First-principles data

1. CeCuAl (P-62m), neutral Cu vacancy (next to 3 Al and 6 Ce), 27-atom cell: GGA-PBEsol density of electronic states g(E) within roughly 0.4 eV on either side of the Fermi level 2.867 states/eV per atom, spin polarization P close to the Fermi level 35.46 %, net spin magnetic moment per cell 4.689 μ_B, highest spin moment of any atom 0.533 μ_B
2. InAuLu (P31m, #157): optPBE-vdW density of electronic states g(E) within roughly 0.4 eV on either side of the Fermi level 0.345 states/eV per atom
3. Zn2YbAs2 (P-3m1, #164), neutral As-site vacancy, calculated in a cell of 30 atoms: r²SCAN (remark: doubtful) density of electronic states g(E) within roughly 0.4 eV on either side of the Fermi level 2.517 states/eV per atom
4. NiTa (P4/mmm, #123), neutral Ta-site vacancy, calculated in a cell of 32 atoms: r²SCAN density of electronic states g(E) within roughly 0.4 eV on either side of the Fermi level 0.917 states/eV per atom
5. AgNb6BaO9 (Cm, #8), closely spaced dopants: optPBE-vdW density of electronic states g(E) within roughly 0.4 eV on either side of the Fermi level 0.263 states/eV per atom
6. AlCu7Y2 (P-4m2, #115), Li at the Cu position (site 2 of 5), site fraction 1/28: GAM density of electronic states g(E) within roughly 0.4 eV on either side of the Fermi level 0.553 states/eV per atom
7. In2PSb (P3m1), S substituting for P, 1 in 9: GGA-PBEsol density of electronic states g(E) within roughly 0.4 eV on either side of the Fermi level 0.142 states/eV per atom
8. In4ScY2La (R-3m, #166), neutral antisite In on the Y sublattice, calculated in a cell of 32 atoms: OFR2 density of electronic states g(E) within roughly 0.4 eV on either side of the Fermi level 0.710 states/eV per atom
9. WPO5 (C2/c, #15), Sb at the P position, site fraction 1/4: r²SCAN (remark: doubtful: the average over energy may be far from the value at the Fermi level itself, and can even change the other way) density of electronic states g(E) within roughly 0.4 eV on either side of the Fermi level 0.270 states/eV per atom
10. ZnNiAs (F-43m, #216): LAK density of electronic states g(E) within roughly 0.4 eV on either side of the Fermi level 0.420 states/eV per atom
11. RhLa2Ge (Amm2, #38), neutral interstitial Rh, calculated in a cell of 24 atoms: r2SCAN+SOC density of electronic states g(E) within roughly 0.4 eV on either side of the Fermi level 0.687 states/eV per atom
12. Pd14VSc (P4/mmm, #123), neutral antisite Sc on the Pd sublattice (site 3 of 5), calculated in a cell of 32 atoms: AM05 density of electronic states g(E) within roughly 0.4 eV on either side of the Fermi level 1.042 states/eV per atom, spin polarization P close to the Fermi level 7.76 %, net spin magnetic moment per cell 1.924 μ_B, highest spin moment of any atom 0.814 μ_B
13. Sn3Pd2Y3 (P31m, #157): DFT-LDA density of electronic states g(E) within roughly 0.4 eV on either side of the Fermi level 0.515 states/eV per atom
14. Ag5SnSe6 (C2/m), neutral Se-on-Ag antisite (site 3 of 3), 36-atom cell: GGA-PBEsol density of electronic states g(E) within roughly 0.4 eV on either side of the Fermi level 0.408 states/eV per atom
15. Ni2Zr5 (P-1, #2), neutral antisite Ni on the Zr sublattice (site 3 of 3), calculated in a cell of 28 atoms: r²SCAN density of electronic states g(E) within roughly 0.4 eV on either side of the Fermi level 1.042 states/eV per atom
16. Ga20AlIr6Sc3 (C2, #5): HSE density of electronic states g(E) within roughly 0.4 eV on either side of the Fermi level 0.355 states/eV per atom
17. W3TaS5Se3 (P1, #1), neutral antisite Se on the S sublattice (site 2 of 5), calculated in a cell of 24 atoms: N12 density of electronic states g(E) within roughly 0.4 eV on either side of the Fermi level 0.246 states/eV per atom
18. CoGa2Al6 (P31m), neutral Al-on-Ga antisite, 54-atom cell: r2SCAN+SOC density of electronic states g(E) within roughly 0.4 eV on either side of the Fermi level 0.270 states/eV per atom
19. AuCo3N (Pm-3m, #221), neutral Au-site vacancy, calculated in a cell of 35 atoms: r²SCAN density of electronic states g(E) within roughly 0.4 eV on either side of the Fermi level 0.546 states/eV per atom, spin polarization P close to the Fermi level -69.22 %, net spin magnetic moment per cell 36.25 μ_B, highest spin moment of any atom 1.733 μ_B
20. W2TiSiC4 (P3m1), N substituting for C (next to 4 W), 1 in 16: r2SCAN+rVV10 (remark: doubtful: the average over energy may be far from the value at the Fermi level itself, and can even change the other way) density of electronic states g(E) within roughly 0.4 eV on either side of the Fermi level 0.393 states/eV per atom
21. ordered Ta0.625Nb0.375C (R-3m, #166), O at the C position (site 1 of 4), O doping level: 4.17%: GGA-PBEsol density of electronic states g(E) within roughly 0.4 eV on either side of the Fermi level 0.326 states/eV per atom
22. MoSi2-type Au2Al (I4/mmm), Mg substituting for Al, 1 in 9: r²SCAN density of electronic states g(E) within roughly 0.4 eV on either side of the Fermi level 0.230 states/eV per atom
23. TiPd2 (I4/mmm), Sb substituting for Pd, 1 in 18: HSE density of electronic states g(E) within roughly 0.4 eV on either side of the Fermi level 0.336 states/eV per atom
24. Li2Ta3N5 (C2/m), Nb substituting for Ta (site 2 of 3), 8.33% Nb: MS-B86bl density of electronic states g(E) within roughly 0.4 eV on either side of the Fermi level 0.145 states/eV per atom